Calculated properties

Calculations on CrNi3As4 in P2/m with r2SCAN yield an elastic constant (C44) of 45.0 GPa, an elastic constant (C55) of 69.4 GPa, an elastic constant (C66) of 76.0 GPa, an elastic constant (C15) of -0.8 GPa, an elastic constant (C25) of -1.9 GPa and an elastic constant (C35) of 1.5 GPa.

Calculations on Hf<sub>3</sub>Mn<sub>2</sub>Rh in P4/mmm with r2SCAN yield a mean Bader basin volume (Hf) of 13.9 Å³, a mean Bader basin volume (Mn) of 17.1 Å³ and a mean Bader basin volume (Rh) of 20.7 Å³.

With r2SCAN, we obtain for Ca<sub>2</sub>Co<sub>4</sub>Ge<sub>3</sub>P in P4mm a states at the Fermi level of 0.40 per eV per atom.

Calculations on K<sub>2</sub>LiUSe<sub>4</sub> in P2/m with r2SCAN+rVV10 shifted to the HSE06 gap yield a calculated onset above band gap of 0.07 eV, an onset of direct absorption at 10 per μm of 2.49 eV, a direct absorption at 589 nm of 1.5 per μm and an efficiency of an ideal solar cell 0.5 μm thick by direct absorption of 22.4 %.